First-principles data

crystal	space group	theory	total magnetic moment per atom [μB per atom]
Hf7Cu6Sr9O20S6	#10	r²SCAN+U	0.0
IrRe	#51	DFT (r2SCAN)	0.0
In2Cu3	#164	DFT (r2SCAN)	0.0
AlTi5GeSi8	#88	DFT (r2SCAN)	0.0
ReVCo2Cs4N7	#2	DFT (r2SCAN)	0.0
NbHfYO6	#13	DFT (r2SCAN)	0.0
Bi8Ge6O23	P1	r²SCAN+rVV10	0.0
La2AsN	#11	DFT (r2SCAN)	0.0
Cs2Mo6Te3Se3	P-6	r²SCAN+rVV10	0.0
Ru2Ir3B3	P3m1	DFT (r2SCAN)	0.0
Sc3O4F	#9	DFT (r2SCAN)	0.0
SnAgKTe2	#62	r²SCAN+rVV10	0.0